Simulation summary

Q: What does PBEsol give for Na2CdTiO4 (I-4, #82)?
A: The mean electron mass is 0.65 electron masses.

Q: What does vdW-DF3-opt1 give for Ag3VS3Se (R3m, #160) (remark: doubtful)?
A: The mean electron mass is 4.21 electron masses.